NiAu14Sn (Amm2) | DFT (r2SCAN) | mean Ni Bader volume 12.4 Å3 | mean Au Bader volume 17.8 Å3 | mean Sn Bader volume 16.2 Å3
C8H7NdO9 (P-1) | r²SCAN+rVV10 | mean Nd Bader volume 15.7 Å3 | mean H Bader volume 4.0 Å3 | mean C Bader volume 6.2 Å3 | mean O Bader volume 15.3 Å3
MnFe2I8 (C2/m) | r²SCAN+U+rVV10 | mean Mn Bader volume 13.6 Å3 | mean Fe Bader volume 14.0 Å3 | mean I Bader volume 47.0 Å3
TiNbNi2Si4 (P4mm) | DFT (r2SCAN) | mean Ti Bader volume 9.8 Å3 | mean Nb Bader volume 13.8 Å3 | mean Ni Bader volume 11.8 Å3 | mean Si Bader volume 15.3 Å3
Ca4Au3Sn (R-3m) | DFT (r2SCAN) | mean Ca Bader volume 14.1 Å3 | mean Au Bader volume 34.0 Å3 | mean Sn Bader volume 38.8 Å3
Sc5RuAg4 (P4/mmm) | DFT (r2SCAN) | mean Sc Bader volume 11.7 Å3 | mean Ru Bader volume 25.5 Å3 | mean Ag Bader volume 26.9 Å3
Sn2SiSe4 (P21/m) | r²SCAN+rVV10 | mean Sn Bader volume 25.8 Å3 | mean Si Bader volume 7.8 Å3 | mean Se Bader volume 32.6 Å3
NaMgSbSe3 (P21/m) | r²SCAN+rVV10 | mean Na Bader volume 9.3 Å3 | mean Mg Bader volume 6.4 Å3 | mean Sb Bader volume 21.8 Å3 | mean Se Bader volume 34.7 Å3
Rb3CdPb4 (Pmmn) | DFT (r2SCAN) | mean Rb Bader volume 34.5 Å3 | mean Cd Bader volume 33.6 Å3 | mean Pb Bader volume 50.9 Å3
Cs6SI4 (R-3c) | r²SCAN+rVV10 | mean Cs Bader volume 41.6 Å3 | mean S Bader volume 39.0 Å3 | mean I Bader volume 62.2 Å3
Ti3CuIn (C2/m) | DFT (r2SCAN) | mean Ti Bader volume 14.2 Å3 | mean Cu Bader volume 18.2 Å3 | mean In Bader volume 23.9 Å3
CaIr6Al12 (R-3m) | DFT (r2SCAN) | mean Ca Bader volume 16.3 Å3 | mean Ir Bader volume 35.5 Å3 | mean Al Bader volume 7.5 Å3
CaMgTi2O6 (C2/c) | DFT (r2SCAN) | mean Ca Bader volume 12.0 Å3 | mean Mg Bader volume 4.8 Å3 | mean Ti Bader volume 8.1 Å3 | mean O Bader volume 15.4 Å3
Sr3Ga3Ge2 (Cmcm) | DFT (r2SCAN) | mean Sr Bader volume 20.9 Å3 | mean Ga Bader volume 28.4 Å3 | mean Ge Bader volume 31.2 Å3
TbPtIn (P-62m) | DFT (r2SCAN) | mean Tb Bader volume 17.0 Å3 | mean Pt Bader volume 27.1 Å3 | mean In Bader volume 21.1 Å3
K2PtF8 (C2/m) | DFT (r2SCAN) | mean K Bader volume 19.3 Å3 | mean Pt Bader volume 11.2 Å3 | mean F Bader volume 16.5 Å3
Ba2RhIr3Sn4 (P-4m2) | DFT (r2SCAN) | mean Ba Bader volume 24.6 Å3 | mean Rh Bader volume 21.9 Å3 | mean Ir Bader volume 26.7 Å3 | mean Sn Bader volume 20.5 Å3
SnV4S8 (F-43m) | DFT (r2SCAN) | mean Sn Bader volume 18.5 Å3 | mean V Bader volume 9.6 Å3 | mean S Bader volume 24.0 Å3
Sc5Sn2Sb (I4/mcm) | DFT (r2SCAN) | mean Sc Bader volume 14.6 Å3 | mean Sn Bader volume 35.2 Å3 | mean Sb Bader volume 41.1 Å3
CsNaU2O7 (P4/mmm) | DFT (r2SCAN) | mean Cs Bader volume 38.3 Å3 | mean Na Bader volume 9.7 Å3 | mean U Bader volume 14.5 Å3 | mean O Bader volume 17.0 Å3
Pd5Zn (C2/m) | DFT (r2SCAN) | mean Pd Bader volume 15.3 Å3 | mean Zn Bader volume 11.1 Å3
K3VO3Se (P21/m) | DFT (r2SCAN) | mean K Bader volume 21.4 Å3 | mean V Bader volume 8.4 Å3 | mean O Bader volume 19.5 Å3 | mean Se Bader volume 43.8 Å3
BaSrPd (Imma) | DFT (r2SCAN) | mean Ba Bader volume 40.3 Å3 | mean Sr Bader volume 40.1 Å3 | mean Pd Bader volume 47.8 Å3
AgRuO4F (C2/m) | DFT (r2SCAN) | mean Ag Bader volume 17.0 Å3 | mean Ru Bader volume 11.7 Å3 | mean O Bader volume 16.3 Å3 | mean F Bader volume 17.6 Å3
Sc3HfSi8 (Pmm2) | DFT (r2SCAN) | mean Sc Bader volume 10.6 Å3 | mean Hf Bader volume 13.6 Å3 | mean Si Bader volume 19.3 Å3
RbTlUBr6 (P-31c) | r²SCAN+U | mean Rb Bader volume 30.6 Å3 | mean Tl Bader volume 34.2 Å3 | mean U Bader volume 20.3 Å3 | mean Br Bader volume 43.6 Å3
NpBr4 (C2/m) | r²SCAN+rVV10 | mean Np Bader volume 19.4 Å3 | mean Br Bader volume 36.8 Å3
NaTi8O13 (P1) | r²SCAN+U | mean Na Bader volume 10.0 Å3 | mean Ti Bader volume 8.1 Å3 | mean O Bader volume 13.9 Å3
Mg13Mn (C2/m) | DFT (r2SCAN) | mean Mg Bader volume 16.6 Å3 | mean Mn Bader volume 81.4 Å3
Mn(BH4)2 (I41/acd) | DFT (r2SCAN) | mean Mn Bader volume 11.8 Å3 | mean B Bader volume 3.6 Å3 | mean H Bader volume 8.6 Å3
CrNiAs (Pnma) | DFT (r2SCAN) | mean Cr Bader volume 11.0 Å3 | mean Ni Bader volume 11.8 Å3 | mean As Bader volume 17.5 Å3
Sc2Ni4Ga3 (Cmce) | DFT (r2SCAN) | mean Sc Bader volume 11.1 Å3 | mean Ni Bader volume 15.2 Å3 | mean Ga Bader volume 14.9 Å3